Simulation summary

r2SCAN+D4 gives a nanosheet of In3GaSe4 [Pm] (1L) (remark: doubtful: it includes the strain energy of another functional's geometry) an E_form of -0.6 eV/atom. DFT-PBEsol gives GaAl3As3Sb [Cm] (remark: doubtful: it includes the strain energy of another functional's geometry) an E_form of -0.3 eV/atom.